Computed values

Task: estimate the LDA result for a (010)-oriented Cu2S4Tl2Zr surface [C2/m, monoclinic] (5.6 Å thick).
Answer: computed energy gap 1.1 eV

Task: estimate the PBEsol result for a (110)-oriented AuLa2Rh2 surface [Cmmm, orthorhombic] (3.8 Å thick).
Answer: average DOS within approximately ±0.2 eV of the Fermi level 0.659 states/eV per atom

Q: What does vdW-DF-cx give for the (11-20) surface of SrTiSn3 [P63/mmc] (13.8 Å film)?
A: The average DOS within approximately ±0.2 eV of the Fermi level is 0.725 states/eV per atom.

Q: What does HSE12s give for a film, in (110) orientation, of AlPt2Ti (approximately 8 Å thick, with In on the outermost Al sites)?
A: The average DOS within approximately ±0.2 eV of the Fermi level is 0.471 states/eV per atom, the spin polarisation near the Fermi level is 1.43 % and the largest atomic spin magnetic moment is 1.045 μ_B.

Task: estimate the LDA result for a (11-20)-oriented AgCl6Rb2Rh surface [P-3m1, trigonal] (10.4 Å thick) (remark: doubtful: it includes the strain energy of another functional's geometry).
Answer: γ_surf 0.2 J/m^2

Q: What does PBEsol give for neutral antisite Pt on the Al sublattice (Pt_{Al}) (next to 4 Pt and 3 Ru) in Al4NiPt4Ru3 [Cm, monoclinic] (periodic cell with 36 atoms)?
A: The average DOS within approximately ±0.4 eV of the Fermi level is 0.726 states/eV per atom.

Q: What does MS0 give for a neutral native O interstitial (O_{i}) in AgAuO4Sr2 [C2/m, monoclinic] (24-atom supercell, referenced to the pure elements) (remark: doubtful: it includes the strain energy of another functional's geometry)?
A: The formation enthalpy is 0.6 eV.

Q: What does optB88-vdW give for Sc on the Sn site (Sc_{Sn}) in kesterite-type Cu2Se4SnZn (substitution level 1/5) (remark: doubtful: it includes the strain energy of another functional's geometry)?
A: The substitutional energy is -2.8 eV.

Task: estimate the HSE06 result for the (11-20) surface of BaCa2Br6 [P-31m] (11.0 Å film).
Answer: computed minimum direct band gap 5.488 eV

Task: estimate the MS1 result for AgAl4Au2Pt [P2_1, monoclinic] (remark: doubtful: it includes the strain energy of another functional's geometry).
Answer: formation enthalpy -0.6 eV per atom

Q: What does r2SCAN give for a two-dimensional structure of HfSe8Ta2Zr [C2/m, monoclinic] (2-layer)?
A: The computed energy gap is 0.0 eV.

Task: estimate the HSE06 result for a film, in (100) orientation, of BW (approximately 10 Å thick, with V on the outermost W sites) (remark: doubtful).
Answer: work function Φ 3.7 eV

Task: estimate the PBEsol result for Ca2Pd2Zn [C2/m].
Answer: average DOS within approximately ±0.4 eV of the Fermi level 0.403 states/eV per atom

Task: estimate the HSE06 result for N on the O site (N_{O}) in Cd2OS [P3m1, trigonal] (11.1% N-doped).
Answer: computed largest eigenvalue gap in the neighborhood of the Fermi level 0.640 eV and computed HOMO-LUMO energy gap ΔEHL 0.000 eV

Task: estimate the LDA result for In on the Ga site (In_{Ga}) in C2GaV4 [Cmcm, orthorhombic] (substitution level 1/6).
Answer: average DOS within approximately ±0.4 eV of the Fermi level 0.668 states/eV per atom

Q: What does PET-OMat-S (machine-learned potential) give for Co2S25 [P1, triclinic] (long dopant–dopant distance) (remark: doubtful: it includes the strain energy of another functional's geometry)?
A: The binding energy Eb of the defect pair (negative for attraction) is -1.001 eV.